First-principles data

We ran HSE on Ni on Si's site in 3C-SiC (F-43m) (3C polytype, charge 0, spin 1, about Cs symmetry, nucleus: C with 3 Si at 1.86 to 1.87 Å and 1 Ni at 1.96 Å, 1.96 Å from the atom with the most spin, mean of 2 alike) and found that its smallest-magnitude principal value of the ¹³C hyperfine tensor is 14.9 MHz, its principal ¹³C hyperfine coupling constant of intermediate magnitude is 19.2 MHz, its largest-magnitude principal value of the ¹³C hyperfine tensor is 47.6 MHz and its core contribution to A_iso(¹³C) is -11.4 MHz.
When a defect pair of a Mg dopant on an Al site and a Ca dopant on an Al site (Mg_Al–Ca_Al) in wurtzite aluminum nitride (charge -1, spin 1/2, about Cs symmetry, nucleus: N with 4 Al at 1.86 to 1.91 Å, 2.8 Å from the atom with the most spin, mean of 2 alike) is calculated with HSE, the ¹⁴N HFC principal value Aii (lowest in magnitude) is 1.28 MHz, the ¹⁴N A-tensor eigenvalue of intermediate magnitude is 1.30 MHz, the largest-magnitude principal value of the ¹⁴N hyperfine tensor is 9.55 MHz and the core spin-polarisation contribution to the ¹⁴N Fermi contact term is -2.57 MHz.
When the band of the Ru-O stretch of O bonded to Mo and Ru (mixed with the Mo-Cl stretch of Cl bonded to Mo; the higher in wavenumber of 2 such; one mode per cell) at the reacting site after the step MoO2Cl2 → MoO2Cl* + Cl* on pristine Ru(0001) slab (1.0 nm² surface cell) is calculated with rev-vdW-DF2 (remark: the product may have lower forms), the mean length of the bonds involved in the stretch is 2.074 Å.
We ran r2SCAN on r2SCAN+rVV10 geometries on a surface Cu atom (bonded to 12 Cu, and to N of the adsorbate; 1.7 Å below the adsorbate-free surface's top heavy atom) beside adsorbed atomic N on pristine copper (100) substrate (0.99 nm⁻² coverage) and found that its ground-state q_Bader(Cu) is 0.15 e and its net Bader charge of the core-ionized copper atom, core-hole charge included is 0.67 e.
When the elementary step CH2OH* → CH2* + OH* over Mo/Si-terminated MoSi2(110) (tetragonal phase) is calculated with harmonic transition-state theory on optB88-vdW//rev-vdW-DF2 (remark: the same calculation in rev-vdW-DF2 missed its lab check on barriers), the log10 of the rate constant of the forward reaction in s⁻¹ at 200 °C is 9.4, the log10 of the rate constant of the forward reaction in s⁻¹ at 300 °C is 10.1, the log10 of the rate constant of the forward reaction in s⁻¹ at 400 °C is 10.6 and the 300 °C reverse rate constant per site at unit coverages, log10(k/s⁻¹) is -1.3.
When gaseous SiCpF2⁻ (singlet, anion of: (cyclopentadienyl)difluorosilicon) is calculated with ωB97X-D3(BJ), the q_Hirshfeld(Si) is 0.08 e, the Hirshfeld charge on the Cp ligand is -0.51 e and the Hirshfeld net atomic charge on each fluorine is -0.29 e.
When H3O⁺-mediated Si–N hydrolysis in the SiN_x cluster model SiF3-NHSiH3 in aqueous acid (1 M etchant, no further explicit water, associative path) is calculated with r2SCAN-D4/SMD//B3LYP-D4 (remark: this method missed its lab check; with so few waters the barrier may be far off; ωB97M-V's Si-N barriers are far below those from measured etch rates), the Gibbs free energy of activation ΔG‡ at 25 °C for the greatest climb from the reactants or any previously reached minimum is 89.7 kJ/mol and the log10 of the Eyring rate constant per bond (s⁻¹) at 25 °C and 1 M etchant is -2.9.
We ran transition-state theory on rev-vdW-DF2//r2SCAN+rVV10 on the reaction O-Si(NMe2)3* + NH3 → O-Si(NH2)(NMe2)2* + HNMe2 (co-reactant's ligand exchange; following O-H* + Si(NMe2)4 → O-Si(NMe2)3* + HNMe2; the grafted Si is bonded to one O of the surface) on (101)-oriented alpha-cristobalite SiO2 with a silanol number of 4.9 OH/nm2 (all single silanols) (cell area 1.63 nm²) (remark: r2SCAN+rVV10 missed its lab check on barriers; a higher saddle may lie on the way) and found that its log10 k for the surface reaction of the adsorbed reactant (k in s⁻¹, 300 °C) is -2.5 and its log10 k for the surface reaction of the adsorbed reactant (k in s⁻¹, 400 °C) is -0.6.
When the NbOI2-type TiOBr2 monolayer (paraelectric phase, on the ferroelectric lattice) is calculated with r²SCAN (remark: not checked against measurements), the E_tot − E_tot(polar) is 230.62 meV per 8-atom cell.
We ran r2SCAN+rVV10 on the band of the symmetric Ge-H stretch of GeH2 bonded to two Ge (one mode per cell) at the reacting site after the step Ge2H6(g) → Ge2H5* + H* (at the two atoms of one dimer (bare Si and bare Ge)) on otherwise hydrogen-saturated 2×1 silicon (001) surface (2.4 nm² surface cell) (remark: the product may have lower forms) and found that its mean length of the bonds involved in the stretch is 1.534 Å and its longitudinal Cartesian force constant between the bonded atoms is 15.5 eV/Å².
When a defect pair of a Sc dopant on a Ga site and a Fe dopant on a Ga site (Sc_Ga–Fe_Ga) in wurtzite gallium nitride (charge +1, spin 2, about C1 symmetry, nucleus: Ga with 4 N at 1.92 to 1.97 Å, 3.24 Å from the atom with the most spin) is calculated with HSE (remark: the isotropic part lacks core polarization), the ⁶⁹Ga principal hyperfine coupling constant (smallest in magnitude) is 14.0 MHz, the ⁶⁹Ga A-tensor eigenvalue of intermediate magnitude is 14.6 MHz and the largest-magnitude principal value of the ⁶⁹Ga hyperfine tensor is 19.4 MHz.
We ran ωB97M-V//ωB97X-D3(BJ) on the gas-phase dissociation Ti(NMe2)3(SMe)⁺ → Ti(NMe2)3 + SMe⁺ (rearranged) (remark: not checked against measurements) and found that its 0 K dissociation energy is 3.92 eV.
We ran r2SCAN ΔSCF on Sn on Ge's site next to interstitial F in diamond-cubic Ge (Fd-3m) (at the measured lattice, charge +1, atom: Ge with 1 F at 1.88 Å and 3 Ge at 2.42 to 2.43 Å, 1.9 Å from the defect) (remark: such values missed their lab check; one k-point can split like atoms by about 0.3 eV) and found that its binding-energy shift of the Ge 2p photoemission peak from its position in the defect-free material is 0.91 eV, its Ge 2p BE shift due to initial-state effects, relative to the perfect lattice is 0.74 eV and its final-state contribution to the Ge 2p core-level shift relative to the perfect crystal is 0.17 eV.
We ran optB88-vdW on rev-vdW-DF2 geometries on an ordered monolayer of the alcohol C4H10O (R-OH → RO* + H*, R = butyl, H* on a surface anion) on clean (100) facet of MgO (molecules packed at 4.55 per nm², 2 to a cell) (remark: not checked against measurements; protons moved, so the layer isn't quite the equation's product) and found that its monolayer formation energy per molecule from the uncoated substrate and the vapor (negative values favorable) is -1.22 eV.
We ran ωB97M-V//r2SCAN+rVV10 on MoO2Cl2 adsorbed on bare tetragonal SrTiO3(001), TiO2-ended (coverage 0.83 per nm², intact) (remark: not checked against measurements; the real surface's reconstruction is left out; at best metastable, as a reacted form is lower in r2SCAN+rVV10) and found that its adsorption energy, defined as E(adsorbate/surface) − E(surface) − E(free adsorbate) is -2.77 eV.
When the aqueous cleavage of the Si-N bond of Si(NH2)F2-NHSiH3 (a cluster model of silicon nitride) by HO2⁻ (keeping its O-O bond) (3 further explicit waters, etchant at 1 mol/L, an alternative to the lowest path found, associative path) is calculated with PBE0-D3(BJ)/SMD//B3LYP-D4 (remark: this method missed its lab check; ωB97M-V's Si-N barriers are far below those from measured etch rates), the Gibbs free energy of activation ΔG‡ at 25 °C for the greatest climb from the reactants or any previously reached minimum is 48.2 kJ/mol.